The complex formed by a nitrogen interstitial and aluminum substituting for gallium in GaN (charge 0, spin 1/2, about C1 symmetry, nucleus: Ga with 4 N at 1.91 to 1.95 Å, 5.38 Å from the atom with the most spin) was studied in DD-PBE0 on HSE06 geometries (remark: the isotropic part lacks core polarization), where its ⁶⁹Ga isotropic hyperfine coupling equals 8.78 MHz and its Ga-69 dipolar hyperfine constant A_dip (A∥ = A_iso + 2A_dip) equals 1.05 MHz.
Lithium substituting for zinc in InGaZnO4 (space group P2/m) (Ga and Zn ordered in rows, charge 0, spin 1/2, about C1 symmetry, nucleus: Ga with 4 O at 1.84 to 1.87 Å, 2.66 Å from the atom with the most spin) was studied in r2SCAN on HSE06 geometries (remark: the isotropic part lacks core polarization; in a test radical the isotropic part was over 25% off the all-electron value), where its ⁶⁹Ga isotropic hyperfine coupling equals -31.8 MHz and its Ga-69 dipolar hyperfine constant A_dip (A∥ = A_iso + 2A_dip) equals -0.38 MHz.
Within r2SCAN on HSE06 geometries, F on O's site next to a vacancy of Ga in β-Ga2O3 (space group C2/m) (charge 0, spin 1, on the Ga site with 4 O at a mean 1.84 Å and the O site with 3 Ga at a mean 1.91 Å, about C1 symmetry, nucleus: Ga with 4 O at 1.83 to 1.87 Å, 3.53 Å from the atom with the most spin) (remark: the isotropic part lacks core polarization; in a test radical the isotropic part was over 25% off the all-electron value) is found to have a ⁶⁹Ga isotropic hyperfine coupling of -27.9 MHz and a Ga-69 dipolar hyperfine constant A_dip (A∥ = A_iso + 2A_dip) of 0.67 MHz.